V_O near the SiO2/relaxed Si0.25Ge0.75(001) interface, 5.4 Å into the amorphous SiO2 from interface 1, total charge 0, reaction: Si-Si + H2 → Si-H + H-Si | HSE06 + transition-state theory with a kT/h prefactor (remark: one path at one site in one model; not checked against measurements) | log10 of the ZPE-corrected forward rate constant in s⁻¹ at 125 °C -14.9 | log10 of the ZPE-corrected forward rate constant in s⁻¹ at 400 °C -3.3 | log10 of the reverse-reaction rate per second with zero-point vibrational energy correction, 125 °C -27.3 | log10 of the reverse-reaction rate per second with zero-point vibrational energy correction, 400 °C -10.6
wurtzite aluminium nitride in P63mc, Be–Ti defect pair (Be_Al–Ti_Al), charge +1, Cs symmetry, atom: the defect's Be, with 3 N as neighbours | r2SCAN meta-GGA | Einstein frequency along the stiffest axis (all other atoms fixed) 669 1/cm | ν̃_E (intermediate-stiffness axis, all other atoms fixed) 587 1/cm | lowest vibrational wavenumber from the single-atom partial Hessian (all other atoms frozen) 452 1/cm